{"compound": "Na2HgSiS4", "space_group": "I-42m", "system": "on the lattice of Na2HgSiSe4", "method": "MACE-MPA-0 (machine-learned potential)", "remark": "without LO-TO splitting", "ω_max(Γ) [cm^-1]": 413}
{"compound": "Cu2 Ge1 La6 Se14 Si1", "space_group": "#143", "system": "uniaxially strained by -3.6% along [1-100], zero transverse strain", "method": "DFT-r2SCAN", "average nearest-neighbor distance [Å]": 2.480, "shortest Ge–neighbor distance in the first coordination shell [Å]": 2.321, "d_max from Ge to its first coordination shell [Å]": 2.371}
{"compound": "C2 Ge1 Si1", "space_group": "#160", "system": "under uniaxial strain of -0.5% in the [0001] direction", "method": "GFN1-xTB (tight binding)", "strain energy Es [meV/atom]": 0.366, "longitudinal stress in uniaxial tension (+) or compression (−) [GPa]": -1.933}
{"compound": "Bi3 Sb1 Te6", "space_group": "#8", "method": "r2SCAN+D3(BJ)", "E_form [eV per atom]": -0.22}
{"compound": "Co3 Mn4 Pt1", "space_group": "#229", "method": "optB88-vdW", "magnetic moment [μB/atom]": 2.14}
{"compound": "Ba1 Ge2 Pt1 Zn1", "space_group": "#119", "method": "optPBE-vdW", "N(E) within ~0.2 eV of EF [states/eV per atom]": 0.431}
{"compound": "Cu1 O4 Sr2 Zn1", "space_group": "#123", "system": "biaxial ε∥ = +2%, (001) plane", "method": "DFT-r2SCAN", "cell volume per atom [Å3/atom]": 16.3}
{"compound": "L21 MnCo₂Sn", "system": "biaxial ε∥ = -1.5%, (001) plane", "method": "PET-OMat-S (machine-learned potential)", "lowest ω_opt(Γ) (< 0 if imaginary) [cm^-1]": 198.3}
{"compound": "BiInSb2S6", "space_group": "Cm", "method": "r2SCAN+D3(BJ)", "electron effective mass [m0]": 0.35}
{"compound": "Ba2 Pd1 Sr2", "space_group": "#123", "method": "DFT-HSE06", "N(E) within ~0.2 eV of EF [states/eV per atom]": 0.608}
{"compound": "Cu2 Te3 Zr1", "space_group": "#12", "method": "MACE-MPA-0 (machine-learned potential)", "lowest ω_opt(Γ) (< 0 if imaginary) [cm^-1]": 40.56}
{"compound": "Ti2NiB2", "space_group": "Cmmm", "method": "DFT-PBEsol", "N(E) within ~0.2 eV of EF [states/eV per atom]": 0.643, "Voigt–Reuss–Hill shear modulus [GPa]": 150.5, "VRH Young's modulus [GPa]": 367.2, "νH": 0.220, "speed of sound (longitudinal, polycrystalline) [km s⁻¹]": 8.589, "transverse sound velocity vt of the polycrystalline aggregate [km s⁻¹]": 5.146}